rutile (001) TiO₂/SnO₂ SL, 7 and 1 cation planes in turn, stress-free, space group Pmna, the ideal rutile cell's axes a ≤ b by PBEsol (remark: the same calculation in r2SCAN+rVV10 missed its lab check; undoped rutile TiO2 comes out much too soft) -> soft-mode frequency along a 53 cm-1, soft-mode frequency along b 53 cm-1, soft-mode frequency along c 72 cm-1, soft-mode share of the ionic permittivity along a 0.19, soft-mode share of the ionic permittivity along b 0.19, soft-mode share of the ionic permittivity along c 0.72
substitutional Sb at a lattice site 1.9 Å below the ferromagnetic Co(0001) surface by r2SCAN+rVV10 on rescaled rev-vdW-DF2 geometries (remark: the same calculation in rev-vdW-DF2 missed its lab check on pure metals) -> substitution energy (Sb taken from gaseous SbH3 minus 3/2 H2, Co returned to ferromagnetic solid Co) -0.14 eV, segregation energy (from the like site 4.0 Å deep, negative if this site is favored) 0.27 eV
an extra Cu atom in amorphous TaN, relaxed from the largest voids, mean over sites by r²SCAN (remark: not checked against measurements; a learned potential made the glass) -> solution energy (against bulk Cu) 1.09 eV
H_i near the SiO₂/Si-strained Si₀.₅Ge₀.₅(001) interface, 8.4 Å into the Si0.5Ge0.5 from interface 1, bonded to 1 Ge + 1 Si at charge +1, bonded to 1 Si at charge -1 by TASK (remark: one site in one model; the same calculation in HSE06 missed its lab check) -> transition level above valence band of Si0.5Ge0.5 (+1/-1) 0.12 eV
Si2N2O (Cmc21), vacancy of Si, charge -1, spin 1/2, about C1 symmetry, nucleus: Si with 2 O at 1.66 to 1.81 Å and 3 N at 1.81 to 2.01 Å, part of the defect, 3.55 Å from the atom with the most spin by r2SCAN on HSE06 geometries (remark: this charge is never the stable one; the isotropic part lacks core polarization) -> isotropic ²⁹Si hyperfine coupling a 0.57 MHz, axial ²⁹Si hyperfine coupling b (A∥ = a + 2b) -0.30 MHz
alpha-aluminum oxide (R3̄c, no. 167), hydrogen substitutional on oxygen (H(O)), charge -1, H relaxed off the site, like an interstitial beside a vacancy, no free-carrier scattering, 1e20 defects/cm³, averaged over directions by r2SCAN + T-matrix and Boltzmann transport (remark: this method missed its lab check on dopants that give free carriers; the defect's scattering is probably a little low) -> lattice thermal conductivity at 300 K (free paths limited by boundaries to 20 nm) 10.9 W/(m K), lattice thermal conductivity at 300 K (free paths limited by boundaries to 100 nm) 17.1 W/(m K), lattice thermal conductivity at 300 K (free paths limited by boundaries to 1000 nm) 24.8 W/(m K)
Cl-terminated Si(100)-(2×1) (one Cl per dimer atom), N atom (in N2, which has no bond to the surface; bonded to N; one of 2 alike) of reacted N2O (split into N2 (with no bond to the surface) and O (on Si)), coverage 0.85 per nm² by r2SCAN ΔSCF on r2SCAN+rVV10 geometries (remark: not checked against measurements; other products may be lower) -> initial-state part of the N 1s shift (relative to N bonded to N in gaseous N2O) 0.15 eV
gas-phase reaction Co(acac)2 → Co(acac) + acac, acac: acetylacetonato by a collision-limit estimate on PBE0-D3(BJ) (remark: not checked against measurements) -> log10 of an upper bound on the high-pressure rate constant in s⁻¹ (200 °C) -28.0, log10 of an upper bound on the high-pressure rate constant in s⁻¹ (300 °C) -19.5, log10 of an upper bound on the high-pressure rate constant in s⁻¹ (400 °C) -13.5
the gas-phase reaction TaO(OiPr)3 → TaO(OiPr)2 + OiPr by ωB97M-V//PBE0-D3(BJ) (remark: not checked against measurements) -> bond dissociation enthalpy at 298 K 488.7 kJ/mol, Gibbs energy of reaction at 298 K and 1 bar 424 kJ/mol, Gibbs energy of reaction at 500 K and 1 bar 379 kJ/mol, Gibbs energy of reaction at 700 K and 1 bar 333 kJ/mol
splitting of chemisorbed RuCl₂(CO)₃ into adsorbed RuCl(CO)₃ and a chlorine adatom on Al-terminated RuAl(100) by RPBE//rev-vdW-DF2 (remark: it probably has a faster way to split; no saddle, as the path falls straight to the products) -> energy of the proposed path's top above the adsorbed reactant 0.21 eV, energy of the proposed path's top relative to the gas-phase reactant -3.02 eV
IrAl (Pm-3m), free-standing 1.06 nm thick (110) film, 5 atomic layers, with 7.9 Cl atoms/nm² adsorbed in an ordered layer on the top face, 300 K, current along [1-10] by RPBE on rescaled r2SCAN geometries (remark: not checked against measurements; the adsorbed atoms are so close that they probably repel and overlap) -> ballistic conductance per width (Fermi level shifted by -0.2 eV) 5.31 G₀/nm, ballistic conductance per width (Fermi level shifted by -0.1 eV) 5.05 G₀/nm, ballistic conductance per width (Fermi level shifted by +0.1 eV) 4.32 G₀/nm, ballistic conductance per width (Fermi level shifted by +0.2 eV) 3.79 G₀/nm
non-crystalline In–Ga–Zn oxide with [In]:[Ga]:[Zn] = 10:1:1, O atom (bonded to 2 In and 2 Ga at 1.97 to 2.27 Å), defect-free, quenched sample 3 by r²SCAN (remark: such values missed their lab check; a learned potential made the glass) -> quadrupole coupling C_Q of ¹⁷O 1.77 MHz, field-gradient asymmetry η 0.41
surface reaction cyclo[CH(SiH₃)CHCHCHCH]* → cyclo[CH(SiH₂)CHCHCHCH]* + H* on a C54-TiSi₂(111) surface terminated by Si by r2SCAN+rVV10//rev-vdW-DF2 (remark: the same calculation in rev-vdW-DF2 missed its lab check) -> activation barrier from the adsorbed reactant 0.10 eV, energy of the transition state relative to the gas-phase reactant -0.57 eV
the reaction CF2* → CF* + F* on Cu(111) by r2SCAN+rVV10//rev-vdW-DF2 (remark: the same calculation in rev-vdW-DF2 missed its lab check) -> activation barrier from the adsorbed reactant 0.64 eV
amorphous InGaZnO4 (cooled at 270 K/ps), O atom (neighbours Ga at 1.90 Å (which has 5 O), Zn at 1.98 Å (4 O), Zn at 2.05 Å (4 O), In at 2.19 Å (5 O)), defect-free, quenched sample 1 by r²SCAN (remark: not checked against measurements; a learned potential made the glass) -> initial-state O 1s binding-energy shift (relative to its element's mean in the defect-free film) 0.05 eV
gas-phase dissociation AsH(NMe2)⁺ → AsH + NMe2⁺ by ωB97M-V//ωB97X-D3(BJ) (remark: not checked against measurements; a ground state's spin is unsure; the ion is taken intact, though it has a lower isomer) -> dissociation energy at 0 K 4.39 eV